DFT results

Formula  Symmetry  Case  Functional  Remark  Isotropic ¹⁷O HFCC [MHz]  Axial component of the ¹⁷O hyperfine tensor, (A∥ − A_iso)/2 [MHz]
monoclinic HfO2  P21/c  Sn on Hf's site next to Ta on Hf's site, charge 0, spin 1/2, about C1 symmetry, nucleus: O with 3 Hf at 2.14 to 2.21 Å and 1 Sn at 2.21 Å, 2.21 Å from the atom with the most spin  r2SCAN on HSE06 geometries  this charge is never the stable one; in a test radical the isotropic part was over 25% off the all-electron value  -79.9  -10.0